{"formula": "gas-phase dissociative ionization e⁻ + AlH(OtBu) → AlH⁺ + OtBu + 2 e⁻", "xc": "PBE0-D3(BJ)//ωB97X-D3(BJ)", "remark": "not checked against measurements", "thermodynamic threshold (T = 0 K) [eV]": 11.61}
{"formula": "fragmentation of gaseous PH2(NCO) into PH2 and NCO⁻ upon electron capture", "xc": "CCSD(T)//ωB97X-D3(BJ)", "remark": "not checked against measurements", "thermodynamic threshold (T = 0 K) [eV]": -0.04}
{"formula": "the gas-phase dissociative electron attachment e⁻ + Hf(tBu)Cl3 → HfCl3 + tBu⁻", "xc": "B2GP-PLYP-D3(BJ)//ωB97X-D3(BJ)", "remark": "not checked against measurements", "thermodynamic threshold (T = 0 K) [eV]": 3.21}
{"formula": "gas-phase dissociative ionization e⁻ + RhCp(C2Me2) → RhCp + MeC≡CMe⁺ + 2 e⁻", "case": "C2Me2: 2-butyne", "xc": "r²SCAN-D4//ωB97X-D3(BJ)", "remark": "not checked against measurements", "thermodynamic threshold (T = 0 K) [eV]": 11.87}
{"formula": "gas-phase dissociative electron attachment e⁻ + GaMe2(NHMe) → GaMe(NHMe)⁻ + CH3", "xc": "CCSD(T)//ωB97X-D3(BJ)", "remark": "not checked against measurements", "thermodynamic threshold (T = 0 K) [eV]": 2.06}
{"formula": "the gas-phase ion-pair formation e⁻ + B(GeH3)Cl2 → B(GeH3)Cl⁺ + Cl⁻ + e⁻", "xc": "B2GP-PLYP-D3(BJ)//ωB97X-D3(BJ)", "remark": "not checked against measurements", "thermodynamic threshold (T = 0 K) [eV]": 8.30}
{"formula": "SiH3⁺ + Ga(SiH3)2 + 2e⁻ fragmentation channel of gas-phase Ga(SiH3)3 under electron impact", "xc": "r²SCAN-D4//ωB97X-D3(BJ)", "remark": "not checked against measurements", "thermodynamic threshold (T = 0 K) [eV]": 11.00}
{"formula": "NiI⁻ + I dissociation channel of electron attachment to an isolated NiI2 molecule", "xc": "CCSD(T)//ωB97X-D3(BJ)", "remark": "not checked against measurements; a ground state's spin is unsure", "thermodynamic threshold (T = 0 K) [eV]": 1.02}